Simulation summary

- InLuO3 (space group Ia-3, #206), random substitutional alloy: r²SCAN ⟨d_NN(In–O)⟩ 2.20 angstrom, ⟨d_NN(Lu–O)⟩ 2.23 angstrom
- In0.208Y1.792O3 (space group Ia-3, #206), random substitutional alloy: r²SCAN ⟨d_NN(Y–O)⟩ 2.28 angstrom, ⟨d_NN(In–O)⟩ 2.23 angstrom
- Sr3V0.5Ti1.5O7 (space group I4/mmm, #139), random substitutional alloy: r2SCAN+U ⟨d_NN(V–O)⟩ 1.94 angstrom, ⟨d_NN(Ti–O)⟩ 1.96 angstrom
- Co2Fe0.5Hf0.5Al (space group Fm-3m, #225), random substitutional alloy: r²SCAN ⟨d_NN(Co–Fe)⟩ 2.48 angstrom, ⟨d_NN(Co–Hf)⟩ 2.58 angstrom
- V0.25Sc0.75N (space group Fm-3m, #225), random substitutional alloy: r²SCAN ⟨d_NN(Sc–N)⟩ 2.22 angstrom, ⟨d_NN(V–N)⟩ 2.17 angstrom
- SrZr0.25Sn0.75O3 (space group Pnma), random alloy: r²SCAN ⟨d_NN(Zr–O)⟩ 2.09 angstrom, ⟨d_NN(Sn–O)⟩ 2.06 angstrom
- Zn0.625Mg0.375Se (space group P63mc, #186), random substitutional alloy: r2SCAN+rVV10 ⟨d_NN(Mg–Se)⟩ 2.55 angstrom, ⟨d_NN(Zn–Se)⟩ 2.46 angstrom
- Lu1.3In0.7Si2O7 (space group C2/m), random alloy: r²SCAN ⟨d_NN(Lu–O)⟩ 2.22 angstrom, ⟨d_NN(In–O)⟩ 2.18 angstrom
- GaP0.033N0.967 (space group P63mc, #186), random substitutional alloy: r²SCAN ⟨d_NN(Ga–N)⟩ 1.95 angstrom, ⟨d_NN(Ga–P)⟩ 2.21 angstrom
- SrIn1.5Y0.5O4 (space group Pnma), random alloy: r²SCAN ⟨d_NN(In–O)⟩ 2.21 angstrom, ⟨d_NN(Y–O)⟩ 2.27 angstrom
- Ta0.267Zr0.733C (space group Fm-3m, #225), random substitutional alloy: r²SCAN ⟨d_NN(Zr–C)⟩ 2.34 angstrom, ⟨d_NN(Ta–C)⟩ 2.27 angstrom
- VCrO3 (space group R-3c, #167), random substitutional alloy: r2SCAN+U ⟨d_NN(V–O)⟩ 2.02 angstrom, ⟨d_NN(Cr–O)⟩ 2.00 angstrom